Simulation summary

Crystal	Case	Method	Remark	Core-level Zn 2p binding-energy shift (relative to its element's mean in the defect-free film) [eV]
amorphous In-Zn oxide (In:Zn = 1:3)	Zn atom (neighbours O at 1.91, 1.99 and 2.07 Å; H at 1.62 Å; nearest metal Zn at 2.74 Å; 1.62 Å from the defect) at interstitial H (charge -1; as H on metal; nearest metals Zn at 1.6 Å, Zn at 1.7 Å, Zn at 2.0 Å, Zn at 2.6 Å and Zn at 3.4 Å)	HSE06 ΔSCF on r2SCAN geometries	not checked against measurements; a learned potential made the glass; usually not the lowest form at this charge; without the cell's charged background, about 0.2 eV higher per unit of positive charge	-0.09
non-crystalline In–Ga–Zn oxide with [In]:[Ga]:[Zn] = 1:1:2	Zn atom (neighbours O at 1.95, 2.00 and 2.00 Å; H at 1.68 Å; nearest metal In at 3.03 Å; 1.68 Å from the defect) at an O vacancy holding two H (charge 0; as two H on metals; the missing O was bonded to 2 In and 2 Zn; nearest metals Zn at 1.8 Å, In at 2.2 Å, In at 2.4 Å, Zn at 2.6 Å and Ga at 3.3 Å)	LAK ΔSCF on r2SCAN geometries	not checked against measurements; a learned potential made the glass	0.21
amorphous In-Zn-O with In:Zn = 1:2	Zn atom (with a share of the trapped electrons; neighbours O at 1.96, 1.99 and 2.02 Å; nearest metal Zn at 2.49 Å; 4.01 Å from the defect) at interstitial H (charge -1; as a hydroxyl; nearest metals Zn at 2.5 Å, Zn at 2.6 Å, Zn at 2.6 Å, In at 2.7 Å and In at 2.7 Å)	LAK ΔSCF on r2SCAN geometries	not checked against measurements; a learned potential made the glass; it may ionize in a larger cell; metals trap two of the electrons, and in HSE06 such forms are almost never as stable as charge +1; includes a lasting rearrangement of the glass; without the cell's charged background, about 0.2 eV higher per unit of positive charge	-0.35
amorphous In-Zn-O with In:Zn = 5:1	Zn atom (neighbours O at 1.93, 2.02 and 2.08 Å; H at 1.73 Å; nearest metal In at 3.09 Å; 1.73 Å from the defect) at an O vacancy holding one H (charge +1; as H on metal; the missing O was bonded to 2 In and 2 Zn; nearest metals Zn at 1.9 Å, In at 2.2 Å, In at 2.3 Å, Zn at 2.7 Å and In at 3.8 Å)	r2SCAN ΔSCF	not checked against measurements; a learned potential made the glass; without the cell's charged background, about 0.2 eV higher per unit of positive charge	0.30
amorphous Ga-Zn-O with Ga:Zn = 1:2	Zn atom (neighbours O at 1.90, 1.99 and 2.00 Å; H at 1.68 Å; nearest metal Zn at 2.56 Å; 1.68 Å from the defect) at interstitial H (charge -1; as H on metal; nearest metals Zn at 1.7 Å, Zn at 1.7 Å, Zn at 2.6 Å, Ga at 2.7 Å and Zn at 2.7 Å)	r2SCAN ΔSCF	not checked against measurements; a learned potential made the glass; usually not the lowest form at this charge; without the cell's charged background, about 0.2 eV higher per unit of positive charge	0.04